Calculations on an ultrathin sheet of HfZrP2Br2 with PBE yield a theoretical energy gap of 0.00 eV.
With PET-OMat-S (machine-learned potential), we obtain for YSc2AlN4 (Fmmm) an E_form of -1.56 eV atom⁻¹.